First-principles data

bare Ru(0001), reaction Hf(OtBu)4 → C16H35HfO4* + H* (by C-H scission; Hf(OtBu)4 = tetrakis(tert-butoxo)hafnium) at a full inhibitor layer of 3-hexyne (bound by hexyne → C6H9* + ½ H2; 3.2 per nm²), 1.57 nm² cell
functional: rev-vdW-DF2//r2SCAN+rVV10
remark: not checked against measurements; the inhibitors move aside, over an unknown barrier
adsorbed-product state energy with respect to the isolated reactants: 0.93 eV